Calculated properties

1. Ag3ReO4Te (P213): an optimally tuned hybrid with spin-orbit coupling theoretical bandgap 2.5 eV
2. chalcopyrite-type CuPN2: an optimally tuned hybrid with spin-orbit coupling theoretical bandgap 3.8 eV
3. Ta3Sb5O16 (P1): G0W0 with spin-orbit coupling theoretical bandgap 4.4 eV
4. magnesium chromate(VI) (R-3c): HSE06 hybrid DFT theoretical bandgap 3.9 eV
5. In2TeSe4 (I4/m): r2SCAN+rVV10 theoretical bandgap 1.6 eV
6. Zn4Be3H4Te5 (C2): r2SCAN+rVV10 theoretical bandgap 2.6 eV
7. MgCd2BeS4 (Pc): HSE06 hybrid DFT theoretical bandgap 3.4 eV
8. TbGeSe3 (R-3): r2SCAN+D4 (remark: 4f levels left out) theoretical bandgap 1.6 eV